a freestanding Hf0.5Zr0.5O2 membrane with (101) faces and 8 cation layers, derived from the polar oIII polymorph (Pca2_1) (polarization along the c axis, alternating Hf/Zr layers, coverage of 1 HF per 37 Å² on each surface) was studied in r2SCAN+rVV10 (remark: not checked against measurements; it may have no barrier to the lower form; only metastable), where its interlayer relaxation between cation layers 7 and 8 relative to the bulk (numbered from the positive polar surface) equals -7.3 %.